Computed values

ωB97X-D3(BJ) predicts that gaseous RuBr(CO)4 (name: bromotetracarbonylruthenium) has a largest C–Ru–C bond angle of 166 °.